| Compound | Space group | Theory | Conduction-band effective mass [mₑ] |
|---|---|---|---|
| Ge2OS5Sn | P1 | r2SCAN meta-GGA | 0.47 |
| Na6O2BrCl | Fm-3m | r2SCAN meta-GGA | 0.35 |